First-principles data

Compound; Space group; Case; measured; Method; Remark; Result
α-BeCl2; Ibam; -; -; LDA; -; hole mass (harmonic mean over directions) 2.556 m_e
In2CH2; I-4m2; -; -; r2SCAN; -; hole mass (harmonic mean over directions) 0.320 m_e
PbCd2S3; Cc; -3.6% uniaxial strain along [010], other dimensions held; -; RPBE; doubtful; hole mass (harmonic mean over directions) 0.997 m_e
6H-SiC; -; -; hole mass = 1 m_e (6H); PBE; -; hole mass (harmonic mean over directions) 0.620 m_e
GeSi3; Cm; under uniaxial strain of -1.5% in the [100] direction; -; LDA; -; hole mass (harmonic mean over directions) 0.204 m_e
Ge3N2P2; P21/m; -; -; LDA; -; hole mass (harmonic mean over directions) 0.700 m_e
InGaAlP3; Cm; under uniaxial strain of -1.5% in the [010] direction; -; r2SCAN; -; "hole mass (harmonic mean over directions) 0.285 m_e; energy relative to the unstrained cell 1.873 meV/atom; uniaxial stress, positive in tension -1.977 GPa"
LaLuAl2O6; P-3m1; -; -; r2SCAN; -; hole mass (harmonic mean over directions) 2.009 m_e
HfWO5; Cm; (100) biaxial strain, ε = +1%; -; PBEsol; doubtful; hole mass (harmonic mean over directions) 3.200 m_e
CdZnS2; Cm; shear strain of +1.8% between the [100] and [010] directions; -; PBE; -; hole mass (harmonic mean over directions) 0.415 m_e
Hf3S4Se2; -; nanosheet, strained -0.75% along both in-plane axes; -; PBEsol; -; hole mass (harmonic mean over directions) 0.206 m_e
molybdomenite (PbSeO3); -; under uniaxial strain of +1% in the [100] direction; -; rev-vdW-DF2; -; "hole mass (harmonic mean over directions) 2.101 m_e; energy relative to the unstrained cell 0.249 meV/atom; uniaxial stress, positive in tension 0.615 GPa"
CdZnSn2O6; R3; shear strain of +3.6% between the [0001] and [11-20] directions; -; PBE; doubtful; hole mass (harmonic mean over directions) 2.443 m_e
LiBiSbCl; R3m; at a pressure of 1 GPa; -; LDA; doubtful; hole mass (harmonic mean over directions) 0.176 m_e
CdSnPbCl6; P312; -; -; WC; doubtful; hole mass (harmonic mean over directions) 0.840 m_e
Hf3ZrO8; P1; shear strain of +0.75% between the [010] and [001] directions; -; PBEsol; doubtful; hole mass (harmonic mean over directions) 2.646 m_e
Cs3Bi7Se12; Cm; under uniaxial strain of -1% in the [100] direction; -; PBE; -; hole mass (harmonic mean over directions) 0.305 m_e
Sr2SbNbO6; I4/m; -; -; AM05; -; hole mass (harmonic mean over directions) 0.313 m_e
PbSbAsO6; P-31c; (0001) biaxial strain, ε = -2.4%; -; PBEsol; -; "hole mass (harmonic mean over directions) 0.607 m_e; mean in-plane stress, positive in tension -7.423 GPa"
α-TeO2; P41212; -; -; r2SCAN; doubtful; hole mass (harmonic mean over directions) 2.350 m_e
LiLaV2O7; I-4m2; +1% uniaxial strain along [110]; -; PBEsol+U; doubtful; hole mass (harmonic mean over directions) 1.353 m_e
LaPbAlTiO6; P42/mmc; (001) biaxial strain, ε = -1%; -; PBEsol; -; "hole mass (harmonic mean over directions) 0.794 m_e; energy relative to the unstrained cell 2.774 meV/atom; mean in-plane stress, positive in tension -3.711 GPa"
AlB7N8; Cm; -; -; PBE+D3(BJ); doubtful; hole mass (harmonic mean over directions) 1.065 m_e
YAlO3; Imma; -2.25% uniaxial deformation along [100], cell otherwise fixed; -; GLLB-SC; doubtful; hole mass (harmonic mean over directions) 1.061 m_e